Simulation summary

[rev-vdW-DF2] solid Cr(C9H10O)(CO)3 (C9H10O has SMILES CC1COc2ccccc21), molecular crystal in the C2/c structure, primitive cell of 8 formula units: average Cr–C bond length = 2.099 angstrom, shortest intermolecular d(O···H) = 2.18 angstrom, shortest intermolecular d(C···H) = 2.50 angstrom, intermolecular d_min(H···H) = 1.94 angstrom, shortest intermolecular d(Cr···C) = 4.30 angstrom